formula & system & functional & remark & Gibbs free energy change from the separated reactants to the product complex at 25 °C [kJ/mol] \\
\hline
aqueous cleavage of the Si-Si bond of SiH3-SiH3 (a cluster model of silicon) by OH⁻ with N(CH3)4⁺ & extra explicit H2O: 3, etchant: 1 mol/L, preassociated, mechanism: associative & LC-ωPBE-D3(BJ)/SMD//B3LYP-D4 & this method missed its lab check & -65.9 \\
cleavage of the Si–N bond of the silicon nitride cluster model SiF$_3$-NH$_2$ by H$_3$PO$_4$ in aqueous solution & associative pathway, 3 additional explicit waters, etchant concentration 1 mol/L & r2SCAN-D4/SMD//B3LYP-D4 & this method missed its lab check & -80.7 \\
the aqueous cleavage of the Si-N bond of Si(OH)2F-NHSiH3 (a cluster model of silicon nitride) by H3PO4 & 3 further explicit waters, etchant at 1 mol/L, associative path & ωB97M-V/SMD//B3LYP-D4 & this method missed its lab check & -27.9 \\
the aqueous cleavage of the Ta-O bond of TaO(OH)2-OTaO(OH)2 (a cluster model of Ta2O5) by HF with H3O⁺ & 3 further explicit waters, etchant at 1 mol/L, its parts already together, a path on which the metal first binds the new group & r2SCAN-D4/SMD//B3LYP-D4 & this method missed its lab check; includes the metal's uptake of water; the metal may hold too few waters; forms with a further bridge, which can be much lower, were left out & -88.9 \\
Si-N bond breaking by aqueous NH$_4$⁺/HF$_2$⁻ etchant in the Si nitride model cluster Si(NH$_2$)$_2$(OH)-NHSiH$_3$ & extra explicit H2O: 3, etchant: 1 mol/L, preassociated, mechanism: associative & PBE0-D3(BJ)/SMD//B3LYP-D4 & this method missed its lab check & -50.8 \\
the aqueous cleavage of the Ge-O bond of GeCl3-OGeH3 (a cluster model of GeO2) by H2O2 (keeping its O-O bond) & 3 further explicit waters, etchant at 1 mol/L, associative path & ωB97M-V/C-PCM//B3LYP-D4 & this method missed its lab check & 41.1 \\
the aqueous cleavage of the Si-N bond of Si(NH2)3-N(CH3)2 (a cluster model of SiCN) by acid hydrolysis with H3O⁺ & 3 further explicit waters, etchant at 1 mol/L, associative path & PBE0-D3(BJ)/SMD//B3LYP-D4 & this method missed its lab check & -147.3 \\
the aqueous cleavage of the Si-Si bond of SiHF-Si on an edge of a ten-atom cage cut from silicon and capped with H, as on a (100) face (a cluster model of silicon) by water & 3 further explicit waters, in pure water, associative path & ωB97M-V/C-PCM//B3LYP-D4 & this method missed its lab check & -58.5 \\
the aqueous cleavage of the Si-Si bond of Si(OH)3-SiH2OH (a cluster model of silicon) by OH⁻ & 3 further explicit waters, etchant at 1 mol/L, associative path & PBE0-D3(BJ)/SMD//B3LYP-D4 & this method missed its lab check & -143.4 \\
silicon nitride wet-etch step in which aqueous H$_3$O⁺ breaks the Si-N bond of the model cluster Si(OH)$_2$F-NHSiH$_3$ by acid hydrolysis & associative pathway, 3 additional explicit waters, etchant concentration 1 mol/L & ωB97M-V/C-PCM//B3LYP-D4 & this method missed its lab check & -36.6 \\
aqueous-phase scission of the indium–arsenic bond in In(OH)$_2$(H$_2$O)-AsH$_2$ (a molecular model for InAs) by H$_2$SO$_4$ & extra explicit H2O: 3, etchant: 1 mol/L, preassociated, pathway: metal binds incoming ligand first & ωB97M-V/C-PCM//B3LYP-D4 & this method missed its lab check; includes the metal's uptake of water; the metal may hold too few waters & -39.4 \\
aqueous cleavage of the Si-Si bond of Si(OH)-Si across the dimer of a nine-atom cage cut from Si(100) and capped with H (a cluster model of silicon) by F⁻ & associative pathway, 3 additional explicit waters, etchant concentration 1 mol/L & r2SCAN-D4/SMD//B3LYP-D4 & this method missed its lab check & -59.0 \\
aqueous SiH$_3$-SnH$_3$ + HF$_2$⁻ reaction (Si–Sn cleavage, SiGeSn cluster model) & associative pathway, 3 additional explicit waters, etchant concentration 1 mol/L & ωB97M-V/C-PCM//B3LYP-D4 & this method missed its lab check & -48.4 \\
HCl-assisted H$_2$O$_2$ oxidation of the Si-Si bond of the Si model cluster Si(OH)$_3$-SiH$_3$ in aqueous solution & stepwise oxidation mechanism, with 3 additional explicit waters, etchant as a preformed complex at 1 M & ωB97M-V/SMD//B3LYP-D4 & this method missed its lab check & -542.1 \\
the aqueous cleavage of the Si-Si bond of Si(OH)3-SiH3 (a cluster model of silicon) by F⁻ & 6 further explicit waters, etchant at 1 mol/L, associative path & PBE0-D3(BJ)/SMD//B3LYP-D4 & this method missed its lab check & -80.8 \\
the aqueous cleavage of the Ge-Ge bond of Ge(OH)2-Ge on an edge of a ten-atom cage cut from germanium and capped with H, as on a (100) face (a cluster model of germanium) by HF & 3 further explicit waters, etchant at 1 mol/L, associative path & LC-ωPBE-D3(BJ)/SMD//B3LYP-D4 & this method missed its lab check & 12.8 \\
aqueous-phase scission of the gallium–antimony bond in Ga(OH)$_2$(H$_2$O)-SbH$_2$ (a molecular model for GaSb) by HCl & extra explicit H2O: 3, etchant: 1 mol/L, preassociated, pathway: metal binds incoming ligand first & r2SCAN-D4/SMD//B3LYP-D4 & this method missed its lab check; includes the metal's uptake of water; the metal may hold too few waters & -28.8 \\
aqueous cleavage of the Si-O bond of Si(OH)3-OB(OH)3⁻ (a cluster model of borosilicate glass) by water (helped by H3PO4) & associative pathway, 3 additional explicit waters, etchant concentration 1 mol/L & PBE0-D3(BJ)/SMD//B3LYP-D4 & this method missed its lab check & -19.7 \\
the aqueous cleavage of the Si-Ge bond of Si(OSiH3)2(GeH3)-GeH3 (a cluster model of SiGe under its native oxide) by HF2⁻ & 3 further explicit waters, etchant at 1 mol/L, associative path & r2SCAN-D4/SMD//B3LYP-D4 & this method missed its lab check & -96.4 \\
aqueous-phase reaction of OH⁻ with SiH(SiH$_3$)$_2$-SiH$_3$ (Si cluster model) that breaks the Si-Si bond & associative pathway, 3 additional explicit waters, etchant concentration 1 mol/L & LC-ωPBE-D3(BJ)/SMD//B3LYP-D4 & this method missed its lab check & -48.8 \\
aqueous SiH(GeH$_3$)(OH)-GeH$_3$ + OH⁻ reaction (Si–Ge cleavage, SiGe cluster model) & associative pathway, 3 additional explicit waters, etchant concentration 1 mol/L & ωB97M-V/SMD//B3LYP-D4 & this method missed its lab check & -92.4 \\
aqueous cleavage of the Ti-N bond of Ti(OH)3-NHTi(OH)3 (a cluster model of the oxidised surface of a nitride of Ti) by HO2⁻ (keeping its O-O bond) & 3 additional explicit H₂O, etchant at 1 mol L⁻¹, path starting with binding of the new group at the metal center & PBE0-D3(BJ)/SMD//B3LYP-D4 & this method missed its lab check; includes the metal's uptake of water; the metal may hold too few waters; forms with a further bridge, which can be much lower, were left out & -134.9 \\
attack of HF$_2$⁻, accompanied by NH$_4$⁺, that cleaves the Ga–O bond of Ga(OH)$_2$(H$_2$O)-OGa(OH)$_2$(H$_2$O) (a molecular model of Ga$_2$O$_3$) in water & extra explicit H2O: 3, etchant: 1 mol/L, preassociated, pathway: metal binds incoming ligand first & LC-ωPBE-D3(BJ)/SMD//B3LYP-D4 & this method missed its lab check; includes the metal's uptake of water; the metal may hold too few waters; forms with a further bridge, which can be much lower, were left out & -16.0 \\
aqueous-phase scission of the silicon–oxygen bond in Si(OH)$_2$F-OSi(OH)$_3$ (a molecular model for SiO$_2$) by HF & associative pathway, 3 additional explicit waters, etchant concentration 1 mol/L & ωB97M-V/C-PCM//B3LYP-D4 & this method missed its lab check & 16.8 \\